First-principles data

We ran r²SCAN on an O atom (bonded to 2 Ga and 1 Zn; 2.52 Å from the defect) at interstitial H (charge +1; as a hydroxyl; nearest metals Ga at 2.4 Å, Zn at 2.5 Å, Zn at 2.6 Å, Ga at 2.8 Å and Zn at 3.1 Å) in Ga-Zn-O in the amorphous phase (Ga:Zn at. ratio 1:2) (remark: not checked against measurements; a learned potential made the glass; without the cell's charged background, about 0.2 eV higher per unit of positive charge; with the core hole its sign may differ) and found that its initial-state O 1s binding-energy shift (relative to its element's mean in the defect-free film) is -0.01 eV and its initial-state O 1s binding-energy shift (relative to the same atom without the defect) is 0.20 eV. When gallium(III) arsenide (GaAs) in F-43m (in shear on (001) along [110], other stresses relaxed) is calculated with RPBE (remark: not checked against measurements), the engineering shear strain at the peak stress is 28 %. When SiClF3 on Si-terminated MnP-type RhSi(011), axes b < a < c is calculated with optB88-vdW//rev-vdW-DF2 (remark: the same calculation in rev-vdW-DF2 missed its lab check), the adsorption energy (negative if bound) is -0.40 eV and the formation energy (against HF(g), SiH4(g), HCl(g) and H2(g)) is -5.22 eV. We ran HISS on a K interstitial defect (K_i) in low quartz (silicon dioxide) (net spin 1 μB at charge 0 and 0 μB at charge -1, in a metastable form at charge -1) (remark: one charge is never the lowest (negative U); such values missed their lab check) and found that its relaxation energy (charge 0, from the geometry of charge -1) is 3.68 eV and its relaxation energy (charge -1, from the geometry of charge 0) is 2.26 eV. When the reaction cyclo[CH2CH2CH2CH2CH]* → cyclo[CH2CH2CH2CHCH]* + H* on Ru(10-15) is calculated with rev-vdW-DF2 (remark: this method missed its lab check), the activation barrier from the adsorbed reactant is 0.07 eV. When the reaction HfCp2Me2 → Hf(C5H5)2Me* + Me* (HfCp2Me2 = bis(cyclopentadienyl)dimethylhafnium) on amorphous HfO2 film surface with an areal OH density of 6.7/nm² (1.19 nm² cell, gas at 10 Pa) is calculated with transition-state theory on rev-vdW-DF2//r2SCAN+rVV10 (remark: this method missed its lab check on sticking probabilities; a lower path may exist; one patch of a glass that a learned potential made; with estimated vibrations), the log10 of the rate constant of the reaction from the adsorbed state in s⁻¹ (250 °C) is -1.9. We ran r2SCAN with HSE06 band edges on interstitial Zn in wurtzite BeO in P63mc (remark: a lower state may be missing; the guest may have taken a host atom's site) and found that its zero phonon line (hole capture at charge +1) is 5.69 eV, its relaxation energy (hole capture at charge +1) is 1.74 eV and its emission width at 300 K (hole capture at charge +1) is 0.98 eV. We ran LAK on r2SCAN geometries on an O atom (bonded to 3 In and 1 Zn; 2.48 Å from the defect) at interstitial H (charge -1; as H on metal; nearest metals In at 1.9 Å, In at 2.0 Å, In at 2.7 Å, Zn at 2.9 Å and In at 3.2 Å) in amorphous 3:1:1 indium-gallium-zinc oxide (remark: such values missed their lab check; a learned potential made the glass; usually not the lowest form at this charge; includes a lasting rearrangement of the glass; the sign means little, as η is near 1) and found that its quadrupole coupling C_Q of ¹⁷O is -2.27 MHz. When a B interstitial defect (B_i) in diamond cubic silicon in Fd-3m (charge 0, spin 1/2, about Cs symmetry, nucleus: Si with 1 B at 1.98 Å and 3 Si at 2.36 to 2.52 Å, part of the defect, 1.98 Å from the atom with the most spin) is calculated with PBEsol on HSE06 geometries (remark: this charge is never the stable one; the isotropic part lacks core polarization), the isotropic ²⁹Si hyperfine coupling a is -22.3 MHz and the axial ²⁹Si hyperfine coupling b (A∥ = a + 2b) is -7.64 MHz. We ran GGA-PBEsol on Co4 on θ-TaN(0001) terminated by a full NH layer in place of the next N (lowest heaped or upright form) (remark: an idealized termination) and found that its shortest Co-Co distance within the cluster is 2.31 Å, its shortest distance to a surface N atom is 1.89 Å, its net Bader charge on the cluster is 0.84 e, its net Hirshfeld spin moment on the cluster is 2.8 μB and its adhesion energy against the free cluster frozen in this shape (positive if bound) is 6.58 eV. When an In atom (neighbours O at 2.12, 2.13, 2.15, 2.16 and 2.28 Å; nearest metal In at 3.08 Å; 2.23 Å from the defect) at an O vacancy (charge +1; the missing O was bonded to 2 In and 1 Ga; nearest metals In at 1.9 Å, Ga at 2.2 Å, In at 2.2 Å, Zn at 3.8 Å and In at 3.9 Å) in amorphous 2:1:1 indium-gallium-zinc oxide is calculated with r²SCAN (remark: not checked against measurements; a learned potential made the glass; this method's Ga and In couplings were 30 to 70% too small in two measured radicals; the isotropic part lacks core polarization; this form is never the stable one in HSE06), the isotropic ¹¹⁵In hyperfine coupling is 90.0 MHz, the principal ¹¹⁵In hyperfine value (smallest in size) is 73.0 MHz, the principal ¹¹⁵In hyperfine value (middle in size) is 75.0 MHz and the principal ¹¹⁵In hyperfine value (largest in size) is 121 MHz. We ran HSE on an O interstitial defect complexed with a P dopant on a Si site (O_i–P_Si) in β-silicon nitride in P6_3/m (in its lowest form at each charge) (remark: not checked against measurements) and found that its change in formation energy at a hydrostatic volume change of -1.5% (charge -1, Fermi level at the valence band top) is 45 meV, its change in formation energy at a hydrostatic volume change of +1.5% (charge -1, Fermi level at the valence band top) is -54 meV, its change in formation energy at -2% biaxial strain in the (001) plane (charge -1, Fermi level at the valence band top) is 285 meV, its change in formation energy at +2% biaxial strain in the (001) plane (charge -1, Fermi level at the valence band top) is -393 meV, its change in formation energy at -1% strain under uniaxial stress along [100] in the most favourable orientation (charge -1, Fermi level at the valence band top) is 23 meV and its change in formation energy at +1% strain under uniaxial stress along [100] in the most favourable orientation (charge -1, Fermi level at the valence band top) is -72 meV. We ran B3LYP-D4/C-PCM on the aqueous cleavage of the Si-Ge bond of Si(OSiH3)3-GeH3 (a cluster model of SiGe under its native oxide) by HF (3 further explicit waters, etchant at 1 mol/L, associative path) (remark: this method missed its lab check; ωB97M-V's barriers for Ge and SiGe are far above those from measured etch rates) and found that its Gibbs energy rise at 25 °C (between the two points that set ωB97M-V's barrier) is 99.6 kJ/mol. We ran r²SCAN on a water interstitial (H2O or 2 OH) in amorphous In-Ga-Zn oxide of atomic ratio In:Ga:Zn = 5:1:6 (mean over sites beside voids) (remark: a learned potential made the glass; not checked against measurements, and a related check on crystals missed) and found that its energy as two hydroxyls less that as the whole molecule is -0.47 eV. We ran optB88-vdW//r2SCAN+rVV10 on bis(ethylbenzene)molybdenum adsorbed on a full inhibitor layer of butanethiol (bound by BuSH → C4H9S* + ½ H2; 5.9 per nm²), less one molecule per cell, on clean Mo(110) (1.54 nm² cell) (remark: not checked against measurements; a structure isn't fully relaxed) and found that its molecular adsorption energy (negative if bound) is -0.86 eV. We ran r2SCAN on HSE06 geometries on a N interstitial defect (N_i) in zinc-blende silicon carbide (3C polytype, charge 0, spin 1/2, about C2v symmetry, nucleus: Si with 4 C at 1.88 to 1.89 Å, 3.1 Å from the atom with the most spin, mean of 2 alike) and found that its net spin on the atom (in its Voronoi cell) is 0.001 electrons. We ran r²SCAN on ruthenium aluminide (RuAl) in Pm-3m (in compression along [111], other stresses relaxed) (remark: past the first instability in r2SCAN) and found that its transverse strain (along [1-10], at 12% compressive strain) is 3.0 %, its transverse strain (along [1-10], at 14% compressive strain) is 3.6 %, its transverse strain (along [1-10], at 16% compressive strain) is 4.3 %, its transverse strain (along [1-10], at 18% compressive strain) is 5.0 %, its transverse strain (along [1-10], at 20% compressive strain) is 5.9 % and its transverse strain (along [1-10], at 22% compressive strain) is 6.7 %. We ran a collision-limit estimate on PBE0-D3(BJ) on the gas-phase reaction ZrCl4(py) → ZrCl4 + pyridine (py: pyridine) (remark: not checked against measurements) and found that its log10 of an upper bound on the high-pressure rate constant in s⁻¹ (200 °C) is 7.7, its log10 of an upper bound on the high-pressure rate constant in s⁻¹ (300 °C) is 9.5 and its log10 of an upper bound on the high-pressure rate constant in s⁻¹ (400 °C) is 10.7. We ran r2SCAN+rVV10 on a single layer of SnS-type SnS (at +2% strain along the zigzag axis with the other axis held, relaxed from a polar start) (remark: not checked against measurements) and found that its lattice constant along the armchair axis is 4.336 Å, its lattice constant along the zigzag axis is 4.044 Å, its thickness between its outer atomic planes is 2.93 Å, its polar displacement of the metals along the armchair axis is 0.439 Å, its in-plane 2D polarization is 334 pC/m and its effective charge of a metal atom over its polar displacement is 4.2 e. When a Co dopant on a Ga site (Co_Ga) in alpha-gallium(III) nitride (charge -1, 3 unpaired electrons, no free-carrier scattering, 1e20 defects/cm³, averaged over directions) is calculated with HSE06 (partly with r2SCAN force constants) + T-matrix and Boltzmann transport (remark: the same calculation in r2SCAN missed its lab check on dopants that give free carriers; the defect's scattering is probably a little low; leaves out scattering by the defect's spin or reorientation), the reduction of the lattice thermal conductivity at 300 K is 17 % and the added thermal resistivity at 300 K is 0.87 m K/kW. We ran r²SCAN on a Ga atom (with a share of the trapped electrons; neighbours O at 1.89, 1.91 and 2.00 Å; nearest metal In at 2.76 Å; 1.65 Å from the defect) at an O vacancy (charge 0; the missing O was bonded to 1 In, 2 Ga and 1 Zn; nearest metals Ga at 1.6 Å, In at 1.7 Å, Ga at 2.5 Å, Zn at 2.6 Å and In at 3.8 Å) in amorphous 1:2:1 indium-gallium-zinc oxide (remark: not checked against measurements; a learned potential made the glass; with the core hole its sign may differ) and found that its initial-state Ga 1s binding-energy shift (relative to its element's mean in the defect-free film) is -0.20 eV and its initial-state Ga 1s binding-energy shift (relative to the same atom without the defect) is 0.07 eV. When an O atom (bonded to Mo; accepting an H bond from O) of intact adsorbed MoO2Cl2 on am-InGaZnO4 with a surface OH concentration of 6.9 per nm² (coverage 0.86 per nm²) is calculated with HSE06 ΔSCF on r2SCAN+rVV10 geometries (remark: its lab check passed, but had no case like this; one small patch, and a learned potential made the glass; the surface is metastable, as it has a lower form; partly dissociated, with a bond stretched by over 18%; at best metastable, as a reacted form is lower; a bond of the surface opens), the core-level O 1s binding energy (from the vacuum level of the adsorbate-free surface, calibrated to one measured line) is 535.78 eV and the core-level O 1s binding-energy shift (relative to the substrate's own line) is 1.25 eV. We ran r2SCAN+rVV10 on Pca2₁ Hf0.5Zr0.5O2 with Al on 12.5% and Nb on 12.5% of the cation sites (stress-free, one quasi-random Hf12Zr12Al4Nb4O64 cell, uniform polarization reversal with the polar and spacer layers swapping roles) (remark: this method missed its lab check; real films switch at far lower fields) and found that its intrinsic coercive field from the path's steepest slope (forward) is 5.2 MV/cm and its intrinsic coercive field from the path's steepest slope (backward) is 5.1 MV/cm. When a surface W atom (bonded to 10 W, and to 2 C of the adsorbate; 0.1 Å above the adsorbate-free surface's top heavy atom) beside intact adsorbed pyrrole on clean W(110) (coverage 0.88 per nm²) is calculated with RPBE ΔSCF on r2SCAN+rVV10 geometries (remark: its lab check passed, but had no case like this), the core-level W 4f7/2 binding energy (from the Fermi level, calibrated to one measured line) is 31.49 eV and the core-level W 4f7/2 binding-energy shift (relative to the substrate's own line) is 0.09 eV.